DFT results

ZrP2S6 in Fdd2 (+1.2% biaxial strain in the (100) plane) was studied in PBEsol, where its distance from zirconium to the furthest atom in its first coordination sphere equals 2.569 Å and its strain along the (100) plane normal equals -1.234 %.
Within PBE, monoclinic KLaZrTiO6 in P2/m, monoclinic (at 6 GPa) is found to have a distance from zirconium to the furthest atom in its first coordination sphere of 2.097 Å and a ΔV/V of -3.447 %.
ZrTiO4 in Pmma (+0.75% uniaxial strain along [010]) was studied in PBEsol, where its distance from zirconium to the furthest atom in its first coordination sphere equals 2.185 Å and its mean strain normal to the load axis equals -0.264 %.
monoclinic ZrPtS4 in P2/m, monoclinic (-0.8% biaxial strain in the (100) plane) was studied in PBE+D3(BJ), where its distance from zirconium to the furthest atom in its first coordination sphere equals 2.549 Å and its strain along the (100) plane normal equals 0.652 %.